Co<sub>5</sub>Al<sub>4</sub>Ge (P4/mmm), point defect Ni<sub>Co</sub> (site 2 of 3), substituted fraction x = 1/20 by N12 (remark: doubtful: it includes the strain energy of another functional's geometry) → substitution energy 0.1 eV
β′-MoO<sub>3</sub> (P2<sub>1</sub>/c), point defect Ni<sub>Mo</sub> (site 1 of 2), substituted fraction x = 1/8 by r²SCAN → net spin moment of the cell 2 μB, largest spin moment on one atom 0.852 μB
MoIrCo<sub>3</sub>Ni<sub>3</sub> (P-4m2), neutral point defect Va<sub>Mo</sub>, supercell size: 32 atoms, reference: pure elements by r²SCAN → defect formation energy 1.3 eV
La<sub>3</sub>InGe (Fmmm), (110) facet, 11.6 Å thick layer by HSE06 → density of states within about 0.2 eV of the Fermi level 0.711 states/eV per atom
NbMo (P4/nmm), (100) surface, 9.0 Å film by r²SCAN → surface energy 2.7 J/m²
MgLaAgSi<sub>2</sub> (I-4m2) by r²SCAN → energy of formation -0.5 eV per atom
WCo (P6<sub>3</sub>/mmc), (10-10) facet, 4.1 Å thick layer by r²SCAN → work function 4.6 eV
RbTi<sub>5</sub>Se<sub>8</sub> (C2/m) by HSE12s → density of states within about 0.4 eV of the Fermi level 0.352 states/eV per atom
Cs<sub>2</sub>Ni<sub>3</sub>S<sub>4</sub> (P6<sub>3</sub>/mmc), point defect Li<sub>Ni</sub>, substituted fraction x = 1/12 by r²SCAN → substitution energy -0.4 eV
Hf<sub>5</sub>VC<sub>2</sub>N<sub>4</sub> (P3m1), neutral point defect C<sub>i</sub>, 48-atom host supercell by r²SCAN → largest shift of a host atom 1.266 Å
Ta5Nb7 (Cmmm), neutral Nb-on-Ta antisite (site 2 of 3), 24-atom cell, Nb-rich by PET-MAD-S 1.6 (machine-learned potential) → defect formation energy 0.0 eV
CsBC<sub>4</sub>N<sub>4</sub> (C2/c), point defect Ge<sub>B</sub>, substituted fraction x = 1/4 by LDA (remark: doubtful: it includes the strain energy of another functional's geometry) → substitution energy 4.5 eV